First-principles data

Task: estimate the rMS-RPBEl result for the (101) face of Sc3PdNi2 in P4/mmm (slab thickness = 12.0 Å).
Answer: WF 3.31 eV